{"compound": "a-InGaZnO4 at a low density of 5.53 g/cm³", "system": "O atom (bonded to 1 Ga and 2 Zn; to 1 Ga and 3 Zn without the defect; 2.88 Å from the defect) at an O vacancy (charge +2; the missing O was bonded to 1 Ga and 3 Zn; nearest metals Ga at 2.3 Å, Zn at 2.6 Å, Zn at 3.1 Å, Zn at 3.5 Å and Ga at 3.6 Å)", "method": "r2SCAN", "remark": "such values missed their lab check; a learned potential made the glass", "¹⁷O quadrupole coupling constant (C_Q) [MHz]": 3.88, "η (EFG)": 0.12}